Calculated properties

optB88-vdW//rev-vdW-DF2 predicts that Al(acac)I adsorbed on Al-terminated NiAl(100) (acac: acetylacetonate) (remark: the same calculation in rev-vdW-DF2 missed its lab check) has a formation energy (against Al(s), CH4(g), H2O(g), HI(g) and H2(g)) of -1.11 eV.
rev-vdW-DF2 gives Ir(C2H4)2Cp adsorbed on Ir(111) precovered with 3.7 NH per nm² (1.61 nm² cell) (remark: this method missed its lab check on clean surfaces; the layer has a lower arrangement that the search missed; the search may have missed a lower arrangement of the layer) a formation energy (against Ir(C2H4)2Cp(g)) of -0.94 eV.
r2SCAN gives interstitial O near SiO₂ on the (0001) and (000-1) faces of 4H-SiC (3.1 Å into the amorphous SiO2 from interface 1, the Si face, (0001), of 4H-SiC against SiO2, bonded to 1 O + 1 Si at charge 0, bonded to 2 Si at charge -2, Fermi level at the VBM of 4H-SiC, against O2 molecules) (remark: one site in one model; not checked against measurements) a formation energy (charge 0) of 1.84 eV and a formation energy (charge -2) of 3.55 eV.
r2SCAN+rVV10//rev-vdW-DF2 gives CHCHC adsorbed on Rh(100) (remark: the same calculation in rev-vdW-DF2 missed its lab check) a formation energy (against CH4(g) and H2(g)) of 3.17 eV.